Computed values

Within GGA-PBEsol, V<sub>2</sub>BiInO<sub>8</sub> [P2/c] (superlattice with a 2 + 2 repeat) (remark: doubtful: two programs disagree under PBEsol) is found to have an extinction coefficient at 193 nm of 1.871.